InGaZnO₄ (amorphous, low density, 5.53 g/cm³), In atom (bonded to 5 O; 3.33 Å from the defect) at interstitial H (charge -1; as a hydroxyl; nearest metals In at 2.6 Å, In at 2.7 Å, In at 2.9 Å, Ga at 3.1 Å and In at 3.3 Å) | DFT (r2SCAN) (remark: such values missed their lab check, which had only other elements; a learned potential made the glass; metals trap two of the electrons, and in HSE06 such forms are almost never as stable as charge +1) | quadrupole coupling C_Q of ¹¹⁵In -192 MHz | field-gradient asymmetry η 0.74
amorphous form of In₂O₃, In atom (bonded to 5 O; 4.00 Å from the defect) at an O vacancy (charge +2; the missing O was bonded to 3 In; nearest metals In at 2.5 Å, In at 2.9 Å, In at 3.2 Å, In at 3.6 Å and In at 3.8 Å) | LAK on r2SCAN geometries (remark: such values missed their lab check, which had only other elements; a learned potential made the glass; includes a lasting rearrangement of the glass; the sign means little, as η is near 1) | quadrupole coupling C_Q of ¹¹⁵In -150 MHz